Calculated properties

HfSi<sub>4</sub>TiZr<sub>2</sub> in No. 6, ε<sub>biax</sub> = +1.6% in the (100) plane / PBEsol / largest Zr–ligand distance in the first coordination shell 2.933 Å / out-of-plane strain ε<sub>⊥</sub> for the (100) orientation -0.816 %
monoclinic zirconium dioxide in No. 14, ε<sub>biax</sub> = -3% in the (001) plane / PBE / largest Zr–ligand distance in the first coordination shell 2.323 Å / out-of-plane strain ε<sub>⊥</sub> for the (001) orientation 2.929 %
HfN<sub>3</sub>TiZr in No. 44, ε<sub>biax</sub> = -3% in the (001) plane / PBE / largest Zr–ligand distance in the first coordination shell 2.317 Å / out-of-plane strain ε<sub>⊥</sub> for the (001) orientation 2.320 %
HfZrN2 in Pmma, -2.4% biaxial strain in the (010) plane / r²SCAN / largest Zr–ligand distance in the first coordination shell 2.265 Å / out-of-plane strain ε<sub>⊥</sub> for the (010) orientation 1.399 %